Simulation summary

| formula | symmetry | case | theory | remark | result |
|---|---|---|---|---|---|
| Ta | - | film, in (111) orientation,, thickness of about 10 Å, with substitution of the outermost Ta by Ti | LDA | - | workfunction 2.99 eV |
| MgTe | F-43m | neutral H interstitial (H_i), calculated in a cell of 32 atoms | PBE | - | maximum host-atom displacement 0.689 Å |
| Mg4Sn2SiGeN8 | P1 | - | PET-OMat-S+D3(BJ) (machine-learned potential) | - | bulk modulus 140 GPa |
| Ru4Co2CuNiAl4 | C2/m | - | LDA | - | net magnetization 0.15 Bohr magnetons per atom |
| ordered Ga0.2Al0.8Sb | Imm2 | (1 0 0) slab, 8.7 Å slab | PBEsol | - | E_vac − E_CBM 4.19 eV |
| hcp Lu | - | (0001) slab, 13.4 Å slab | PBE | doubtful: it includes the strain energy of another functional's geometry | surface energy per unit area 1.29 J m-2 |
| ordered Si2.25Ge0.75N4 | P1 | substitutional C impurity at the N site (C_N) (site 3 of 16), 1-in-16 replacement | PBE | doubtful: it includes the strain energy of another functional's geometry | substitution energy 3.54 eV |
| In6P3Sb2As | Cm | (0 1 0) slab, 13.0 Å slab | PBEsol | - | E_vac − E_CBM 4.17 eV |
| tetragonal PbTiO3 | - | substitutional F impurity at the O site (F_O) (next to 1 Ti), 1-in-18 replacement | PBEsol | - | theoretical largest energy gap near the Fermi level 1.950 eV; theoretical highest occupied to lowest unoccupied eigenvalue gap 0.000 eV |
| Fe2CoNi | P4/mmm | - | PET-OMat-S (machine-learned potential) | - | formation energy per atom -0.01 eV atom⁻¹ |
| YRh2 | Fd-3m | neutral H interstitial, 24-atom cell, Y-rich | LDA | doubtful: it includes the strain energy of another functional's geometry | E_form -0.25 eV |
| TiSn2S4Se2 | Cm | sheet, 2 layers | MACE-MPA-0+D3(BJ) (machine-learned potential) | - | cleaving energy 0.45 J m-2 |
| ordered Na0.5Li0.5TaO3 | R3 | neutral Ta vacancy (V_Ta) (site 1 of 2), 40-atom supercell, referenced to the pure elements | PBEsol | - | E_form 17.35 eV |
| Ni2AgIn | P-6m2 | - | LDA | - | density of electronic states g(E) within roughly 0.4 eV on either side of the Fermi level 0.727 states/eV per atom |
| Ga4N3As | Amm2 | - | PBEsol | - | mean atomic volume 13.9 A^3/atom |
| Fe4Ni | C2/m | - | PBE | - | mean atomic volume 11.6 A^3/atom |
| BiSbSeTe2 | R3m | atomically thin sheet, number of layers: 1 | PBE+D3(BJ) | - | cleaving energy 0.45 J m-2 |
| zinc-blende CdSe | F-43m | neutral Se vacancy, 32-atom cell, Cd-rich | PBE | - | E_form 1.53 eV |
| ScZrGa2Ge2 | Amm2 | - | r²SCAN | - | a-axis length 3.968 Å; cell parameter along the b axis 3.893 Å; cell parameter along the c axis 13.89 Å |
| TiV3O8 | Cmmm | P substituting for O (site 3 of 3), 1 in 16 | r²SCAN | - | a-axis length 6.299 Å; cell parameter along the b axis 7.495 Å; cell parameter along the c axis 5.743 Å; mean distance between the dopant and its 3 nearest neighbours 2.340 Å; per-atom volume change ΔV/V_0 14.17 % |
| ordered BiSbS1.5Te0.5Se | Cm | - | PBE+D3(BJ) | - | crystal density 6.598 g/cm^3; mean nearest-neighbour (NN) spacing 2.659 Å; a-axis length 14.77 Å; cell parameter along the b axis 3.973 Å; cell parameter along the c axis 8.968 Å; β angle of the conventional unit cell 93.86 ° |
| MoGaAs | I4mm | - | PBEsol | - | mean atomic volume 15.0 A^3/atom |
| CdZn2Te3 | P3m1 | substitutional In impurity at the Zn site (In_Zn) (site 1 of 2), 1-in-8 replacement | PBEsol+D3 | doubtful | total spin magnetic moment of the cell 0.486 Bohr magnetons; maximum site-projected spin moment 0.121 Bohr magnetons |
| Ta2NbSe2Te4 | Cm | neutral Se on the Ta site (Se_Ta) (6-fold site), 27-atom supercell, referenced to the pure elements | PET-OMat-S (machine-learned potential) | doubtful: it includes the strain energy of another functional's geometry | E_form 2.90 eV |
| Al3P2As | P3m1 | neutral Al vacancy (V_Al) (next to 4 P), calculated in a cell of 24 atoms | r²SCAN | - | average displacement of first-nearest-neighbor atoms away from the defect site 0.068 Å; maximum host-atom displacement 0.084 Å |
| SrHBr | P4/nmm | substitutional S impurity at the Br site (S_Br), 1-in-16 replacement | r²SCAN | - | total spin magnetic moment of the cell 1 Bohr magnetons; maximum site-projected spin moment 0.603 Bohr magnetons |
| LiAg2Cd | Fm-3m | (1 1 0) slab, 6.9 Å slab | PBE | doubtful: it includes the strain energy of another functional's geometry | surface energy per unit area 0.71 J m-2 |
| AuCuSn2 | P-3m1 | (11-20) slab, 6.5 Å slab | LDA | doubtful: it includes the strain energy of another functional's geometry | surface energy per unit area 1.14 J m-2 |
| Au3AgIn | P3m1 | - | PET-OMat-S (machine-learned potential) | - | elastic modulus C11 90.54 GPa; elastic modulus C12 102.0 GPa; elastic modulus C13 69.56 GPa; elastic modulus C33 125.8 GPa; elastic modulus C44 5.35 GPa |
| MgYTl | P-62m | (10-10) slab, 13.1 Å slab | LDA | - | workfunction 3.15 eV |
| TiGeSi | Fdd2 | substitutional Zn impurity at the Si site (Zn_Si), 1-in-12 replacement | r²SCAN | doubtful: it includes the strain energy of another functional's geometry | substitution energy 0.61 eV |
| hexagonal Laves phase HfAl2 | - | - | PBEsol | - | density of electronic states g(E) within roughly 0.4 eV on either side of the Fermi level 0.353 states/eV per atom |